Task: estimate the PBEsol result for the B27 titanium monosilicide(0 0 1) surface (7.4 Å film).
Answer: N(E) within ~0.2 eV of EF 1.048 states/eV per atom